Computed values

NiMnF6 in R-3, no. 148
functional: DFT-HSE06
maximum atomic magnetic moment μ_max: 2.56 μB
saturation magnetization: 0.60 T
energy advantage of parallel spin alignment over the best alternative arrangement: 11 meV per magnetic atom
lab value: saturation moment per atom 0.569 μB (LiSbF6 type, 4.2 K, magnetization vs 1/H)